Calculated properties

formula  space group  functional  remark  energy of mixing from Bi2TaNbO8 and Al2TaNbO8 in the P2 structure [meV/atom]
AlBiTaNbO₈  P2  MACE-MPA-0+D3(BJ) (machine-learned potential)  doubtful: the cell and its end members may not have kept one structure  80.69